Computed values

| compound | symmetry | theory | shear modulus G [GPa] | E-modulus [GPa] |
|---|---|---|---|---|
| Mn4AlB5 | #63 | r2SCAN | 148 | 354 |
| TlZnRhSe3 | #160 | r2SCAN | 30 | 78 |
| Pd5AgSe | P4/mmm | r2SCAN | 42 | 116 |
| Sc6Ta2C7 | #212 | r2SCAN | 122 | 289 |
| BaB2S | P4/mmm | r2SCAN | 41 | 102 |
| Li4Sr3Si2N6 | #8 | r2SCAN | 41 | 104 |
| Ir3Pd13Sb16 | #164 | r2SCAN | 37 | 101 |
| Mg19OsS20 | R-3m | r2SCAN+rVV10 | 58 | 141 |